When Sc$_2$Ir$_5$Ge in Pbam, No. 55 is calculated with r²SCAN, the magnitude of C$_Q$(Ge) is 35.1 MHz and the maximum germanium nuclear quadrupole resonance (NQR) frequency is 5.76 MHz.